Calculated properties

rock-salt lead(II) telluride, (001) facet, 12.9 Å thick by LAK (remark: doubtful: the k-points may have missed a band edge, or a crossing of bands) -> valence band maximum below the vacuum level 4.63 eV; vs measured: PbTe (Fm-3m): ionisation energy 5 eV (sum of gap and electron affinity)
InGaP₂ (space group P3m1) by PBE -> lattice parameter a 4.042 Å, length of lattice vector c 6.677 Å, ρ 4.334 g/cc, ⟨dNN⟩ 2.437 Å, minimum interatomic distance 2.387 Å
ScAlN₂ (space group P3m1), neutral vacancy on the N sublattice (next to 1 Al and 3 Sc), 36-site supercell, all Δμ = 0 relative to the elemental phases by PBEsol -> E_form 4.20 eV
ZnS (space group Cm), neutral S-on-Zn antisite (site 5 of 5), 30-atom cell, Zn-rich by r2SCAN -> E_form 6.37 eV
A7 phosphorus (space group R-3m) by LDA -> computed energy band gap 0.00 eV; vs measured: P (black phosphorus, Cmce): band gap 0.3 eV (direct)
AgAl (space group P-6m2), (11-20) facet, 7.4 Å thick by EAM (force field) -> specific surface energy 1.12 J/m^2
In4P3Sb (space group P-43m) by LAK -> hole effective mass (harmonic mean over directions) 0.132 m_e
epsilon-Fe2N-type tungsten semicarbide, neutral native W interstitial, supercell of 27 atoms, under carbon-rich conditions by MS2 (remark: doubtful: it includes the strain energy of another functional's geometry) -> E_form 5.57 eV